First-principles data

gas-phase dissociative ionization e⁻ + SiMe2F(NHSiMe3) → SiMe2F + NHSiMe3⁺ (rearranged) + 2 e⁻; ωB97M-V//ωB97X-D3(BJ) (remark: not checked against measurements); thermodynamic threshold energy at 0 K 10.81 eV